Q: What does PBE0-D3(BJ)//ωB97X-D3(BJ) give for the reaction (CH$_2$SiH$_3$)$_2$(g) + e⁻ → SiH$_3$CH$_2$CH$_2$SiH$_2$⁺(g) + H⁻(g) + e⁻ (parent molecule: 1,4-disilabutane) (remark: not checked against measurements)?
A: The reaction threshold energy from thermochemistry at 0 K is 9.39 eV.